Computed values

[r²SCAN] B4 Os1 Ru1 (1 1 0) surface (Pmm2), 7.3 Å film: calculated band gap = 0.00 eV
[PBEsol] C2 Ti1 V1 (P4/mmm): density of states within about 0.4 eV of the Fermi level = 0.403 states/eV per atom
[PBEsol] As1 Cd1 P1 Sn1 (11-20) surface (R3m), 8.5 Å film: electron affinity = 4.54 eV
[SevenNet-0 (machine-learned potential)] Ag1 Pr1 Sc1 Zn1 (P4mm): formation energy = -0.30 eV per atom
[r²SCAN] Mn1 Nb1 Si2 (0 0 1) surface (P2_1), 14.3 Å film: density of states within about 0.2 eV of the Fermi level = 0.507 states/eV per atom, spin polarisation near the Fermi level = 1.59 %, largest spin moment on one atom = 2.320 μB
[HSE06@PBE] C1 Li1 (Immm), B_C, under -1.5% of biaxial strain in the (100) plane, 1 in 16 (remark: doubtful): calculated widest gap near the Fermi level = 1.807 eV, net spin moment of the cell = 1 μB
[revPBE] C4 Pd1 Pt1 Rb4 (11-20) surface (P-3m1), 10.7 Å film (remark: doubtful: it includes the strain energy of another functional's geometry): surface energy = 0.33 J/m²
[PBE] ordered Li2Se0.5S0.5 (P4/mmm): mean electronic relative permittivity = 4.122, long-wavelength refractive index (mean over directions) = 2.030, birefringence (extraordinary less ordinary index) = 0.000
[PBE0@PBE] Ga2 In2 S1 Se3 (Cm), 2D slab, 2 layers (remark: doubtful): ionization energy = 6.38 eV
[r²SCAN] Cu1 O2 Zn1 (P3m1), F_O (site 3 of 6), 1 in 18: lattice constant a = 3.206 Å, lattice constant c = 15.80 Å, mean distance from the doped site to its 4 nearest neighbours = 2.211 Å, change in volume per atom = 1.768 %
[PBEsol] CuMnSb (I-4m2), neutral Cu-on-Sb antisite, 24-atom cell: mean outward shift of the defect site's first shell of neighbours = -0.051 Å, largest shift of a host atom = 0.114 Å
[MACE-MPA-0 (machine-learned potential)] hexagonal BaTiS3 (P6_3/mmc): formation energy = -1.65 eV per atom
[GW (G₀W₀@PBE)] Nb2 O8 Sc1 Y1 (P2): calculated band gap = 5.03 eV
[r²SCAN] antifluorite Na2Se (1 1 0) surface, 19.3 Å film: surface energy = 0.40 J/m²
[revPBE] C1 Ge1 Si4 (P3m1), V_Si (q = 0) (site 2 of 4), 24-atom cell, from the pure elements (remark: doubtful: it includes the strain energy of another functional's geometry): formation energy = 2.89 eV
[AM05] LuNi2B2C (I4/mmm), (100) surface, 5.1 Å film (remark: doubtful: it includes the strain energy of another functional's geometry): surface energy = 2.75 J/m²